First-principles data

Formula	Symmetry	Method	PBE orbital magnetic moment of the most magnetic atom [μ_B]
BiMn3Rh4	No. 166	PBE with spin-orbit coupling in second variation	0.022